DFT results

HISS run on α-Al2O3 in R-3c, Pb on Al's site, net spin 1 μB at charge 0 and 0 μB at charge -1 (remark: such values missed their lab check) finished: emission width at 0 K (electron capture at charge 0) = 0.70 eV, emission width at 0 K (hole capture at charge -1) = 0.65 eV